CeLaTa2S2 in P4mm, tetragonal was studied in SevenNet-l3i5 (machine-learned potential), where its second-order elastic constant C11 equals 117.2 GPa, its second-order elastic constant C12 equals 105.4 GPa, its second-order elastic constant C13 equals 56.13 GPa, its second-order elastic constant C33 equals 93.59 GPa and its second-order elastic constant C44 equals -42.23 GPa.

InPb2ReO6 in Fm-3m, cubic was studied in SevenNet-l3i5 (machine-learned potential), where its second-order elastic constant C11 equals 221.7 GPa, its second-order elastic constant C12 equals 92.43 GPa and its second-order elastic constant C44 equals -54.58 GPa.

SnWTe8 in P422 was studied in optB88-vdW, where its second-order elastic constant C11 equals 48.48 GPa, its second-order elastic constant C12 equals 18.73 GPa, its second-order elastic constant C13 equals 3.28 GPa, its second-order elastic constant C33 equals 42.21 GPa and its second-order elastic constant C44 equals -6.11 GPa.

Within PET-MAD-S 1.6 (machine-learned potential), Lu3Si2F in P-4m2, tetragonal (remark: doubtful: it relaxed to a cell whose proportions differ from the given one's by over 8%) is found to have a second-order elastic constant C11 of 88.94 GPa, a second-order elastic constant C12 of 72.63 GPa, a second-order elastic constant C13 of 71.70 GPa, a second-order elastic constant C33 of 101.0 GPa and a second-order elastic constant C44 of -3.38 GPa.

NiIn2 in P-3m1 was studied in MACE-MPA-0 (machine-learned potential), where its second-order elastic constant C11 equals 49.70 GPa, its second-order elastic constant C12 equals 45.78 GPa, its second-order elastic constant C13 equals 38.50 GPa, its second-order elastic constant C33 equals 110.7 GPa and its second-order elastic constant C44 equals 3.77 GPa.

Within GGA-PBE, SrWO4 in I41/amd (on the lattice of CaWO4) is found to have a second-order elastic constant C11 of 196.5 GPa, a second-order elastic constant C12 of 65.58 GPa, a second-order elastic constant C13 of 65.25 GPa, a second-order elastic constant C33 of 195.7 GPa and a second-order elastic constant C44 of 17.71 GPa.

LiY3Pd2Hg2 in R-3m, rhombohedral was studied in PET-OMat-S (machine-learned potential), where its second-order elastic constant C11 equals 57.07 GPa, its second-order elastic constant C12 equals 57.21 GPa, its second-order elastic constant C13 equals 34.89 GPa, its second-order elastic constant C33 equals 34.03 GPa and its second-order elastic constant C44 equals 15.33 GPa.

zirconium disulfide in Fm-3m, cubic was studied in r²SCAN, where its second-order elastic constant C11 equals 237.7 GPa, its second-order elastic constant C12 equals 47.85 GPa and its second-order elastic constant C44 equals -1.27 GPa.

Within MACE-MPA-0 (machine-learned potential), Sr2TiRuO6 in I4/m, tetragonal is found to have a second-order elastic constant C11 of 236.1 GPa, a second-order elastic constant C12 of 107.2 GPa, a second-order elastic constant C13 of 117.5 GPa, a second-order elastic constant C33 of 257.5 GPa and a second-order elastic constant C44 of -41.27 GPa.

Within MACE-MPA-0 (machine-learned potential), Y2InGaO6 in P-3m1, trigonal is found to have a second-order elastic constant C11 of 191.2 GPa, a second-order elastic constant C12 of 225.6 GPa, a second-order elastic constant C13 of 72.32 GPa, a second-order elastic constant C33 of 214.6 GPa and a second-order elastic constant C44 of 42.71 GPa.

Mo3AgS3 in P63/m, hexagonal was studied in PET-MAD-S 1.6 (machine-learned potential), where its second-order elastic constant C11 equals 65.05 GPa, its second-order elastic constant C12 equals 44.68 GPa, its second-order elastic constant C13 equals 32.88 GPa, its second-order elastic constant C33 equals 265.5 GPa and its second-order elastic constant C44 equals -19.17 GPa.

Within PET-MAD-S 1.6 (machine-learned potential), Ta2Zr3CN4 in I4/mmm, tetragonal is found to have a second-order elastic constant C11 of 402.8 GPa, a second-order elastic constant C12 of 226.1 GPa, a second-order elastic constant C13 of 103.5 GPa, a second-order elastic constant C33 of 482.6 GPa and a second-order elastic constant C44 of -482.6 GPa.

Hf3As2S3 in P-62m, hexagonal was studied in PET-OMAD-S (machine-learned potential), where its second-order elastic constant C11 equals 229.8 GPa, its second-order elastic constant C12 equals 99.72 GPa, its second-order elastic constant C13 equals 33.05 GPa, its second-order elastic constant C33 equals 141.1 GPa and its second-order elastic constant C44 equals -2.32 GPa.

Ca3TaCAs2 in P-6m2, hexagonal was studied in MACE-MPA-0 (machine-learned potential), where its second-order elastic constant C11 equals 37.77 GPa, its second-order elastic constant C12 equals 69.57 GPa, its second-order elastic constant C13 equals 42.31 GPa, its second-order elastic constant C33 equals 95.39 GPa and its second-order elastic constant C44 equals 17.79 GPa.

Within PET-OMat-S (machine-learned potential), Ca2HgSb in Fm-3m is found to have a second-order elastic constant C11 of 28.89 GPa, a second-order elastic constant C12 of 38.04 GPa and a second-order elastic constant C44 of 16.38 GPa.

Within MACE-MPA-0 (machine-learned potential), Ag2BiPO6 in R3, rhombohedral is found to have a second-order elastic constant C11 of 124.0 GPa, a second-order elastic constant C12 of 57.28 GPa, a second-order elastic constant C13 of 47.06 GPa, a second-order elastic constant C33 of 71.60 GPa and a second-order elastic constant C44 of -6.07 GPa.

CaBaH4 in P-6m2, hexagonal was studied in PET-MAD-S 1.6 (machine-learned potential), where its second-order elastic constant C11 equals 44.87 GPa, its second-order elastic constant C12 equals 79.54 GPa, its second-order elastic constant C13 equals 20.09 GPa, its second-order elastic constant C33 equals 46.39 GPa and its second-order elastic constant C44 equals 27.36 GPa.

Within EAM (force field), PdAl2 in Fm-3m is found to have a second-order elastic constant C11 of 65.14 GPa, a second-order elastic constant C12 of 82.07 GPa and a second-order elastic constant C44 of -43.91 GPa.

InCrF4 in P-43m, cubic was studied in MACE-MPA-0 (machine-learned potential), where its second-order elastic constant C11 equals 23.58 GPa, its second-order elastic constant C12 equals 26.79 GPa and its second-order elastic constant C44 equals 7.92 GPa.

fluorite HfH2 in Fm-3m was studied in GGA-PBEsol (remark: doubtful: the cell is unstable against strain in DFT), where its second-order elastic constant C11 equals 97.43 GPa, its second-order elastic constant C12 equals 189.6 GPa and its second-order elastic constant C44 equals -46.63 GPa.

Within SevenNet-0 (machine-learned potential), Nb4BCO2 in P-3m1, trigonal is found to have a second-order elastic constant C11 of 361.3 GPa, a second-order elastic constant C12 of 239.1 GPa, a second-order elastic constant C13 of 226.6 GPa, a second-order elastic constant C33 of 459.8 GPa and a second-order elastic constant C44 of -10.21 GPa.

La2Ag4LiMg in P4/mmm, tetragonal was studied in PET-MAD-S 1.6 (machine-learned potential), where its second-order elastic constant C11 equals 30.40 GPa, its second-order elastic constant C12 equals 76.08 GPa, its second-order elastic constant C13 equals 48.69 GPa, its second-order elastic constant C33 equals 55.66 GPa and its second-order elastic constant C44 equals -19.29 GPa.

TiO2 in P42/nmc was studied in GGA-PBE (remark: doubtful: the cell is unstable against strain in DFT), where its second-order elastic constant C11 equals 230.4 GPa, its second-order elastic constant C12 equals 345.8 GPa, its second-order elastic constant C13 equals 62.89 GPa, its second-order elastic constant C33 equals 131.7 GPa and its second-order elastic constant C44 equals -105.2 GPa.

Within WC, body-centered cubic lead (remark: doubtful: the cell is unstable against strain in DFT) is found to have a second-order elastic constant C11 of 33.40 GPa, a second-order elastic constant C12 of 53.12 GPa and a second-order elastic constant C44 of 18.48 GPa.

vacancy-ordered double perovskite rubidium hexaiodopalladate was studied in GGA-PBEsol (remark: doubtful), where its second-order elastic constant C11 equals 12.76 GPa, its second-order elastic constant C12 equals 15.71 GPa and its second-order elastic constant C44 equals 8.10 GPa.

Rb3Cl2I in P-6m2, hexagonal was studied in MACE-MPA-0+D3(BJ) (machine-learned potential), where its second-order elastic constant C11 equals 16.15 GPa, its second-order elastic constant C12 equals 16.58 GPa, its second-order elastic constant C13 equals 8.60 GPa, its second-order elastic constant C33 equals 35.37 GPa and its second-order elastic constant C44 equals 9.50 GPa.

In2AgZn in Fm-3m, cubic was studied in PET-OMAD-S (machine-learned potential), where its second-order elastic constant C11 equals 51.59 GPa, its second-order elastic constant C12 equals 65.40 GPa and its second-order elastic constant C44 equals 1.48 GPa.

hafnium germanate in P-4m2, tetragonal was studied in GGA-PBE (remark: doubtful: the cell is unstable against strain in DFT), where its second-order elastic constant C11 equals 238.9 GPa, its second-order elastic constant C12 equals 259.6 GPa, its second-order elastic constant C13 equals 72.81 GPa, its second-order elastic constant C33 equals 179.0 GPa and its second-order elastic constant C44 equals -664.8 GPa.

CsCl-type LiAu in Pm-3m was studied in MACE-MPA-0 (machine-learned potential), where its second-order elastic constant C11 equals 51.44 GPa, its second-order elastic constant C12 equals 56.50 GPa and its second-order elastic constant C44 equals 42.36 GPa.

Bi2IrAlO6 in P4/mmm, tetragonal was studied in MACE-MPA-0 (machine-learned potential) (remark: doubtful: the cell is unstable against strain in DFT), where its second-order elastic constant C11 equals 277.0 GPa, its second-order elastic constant C12 equals 161.3 GPa, its second-order elastic constant C13 equals 122.0 GPa, its second-order elastic constant C33 equals 297.5 GPa and its second-order elastic constant C44 equals -245.3 GPa.

ZnBi2TiO6 in R3, rhombohedral was studied in MACE-MPA-0 (machine-learned potential), where its second-order elastic constant C11 equals 158.3 GPa, its second-order elastic constant C12 equals 87.06 GPa, its second-order elastic constant C13 equals 13.13 GPa, its second-order elastic constant C33 equals 98.20 GPa and its second-order elastic constant C44 equals 8.18 GPa.

Within PET-OMat-S (machine-learned potential), PbHfH6 in R-3m, rhombohedral is found to have a second-order elastic constant C11 of 155.5 GPa, a second-order elastic constant C12 of 75.26 GPa, a second-order elastic constant C13 of 45.44 GPa, a second-order elastic constant C33 of 64.93 GPa and a second-order elastic constant C44 of -20.94 GPa.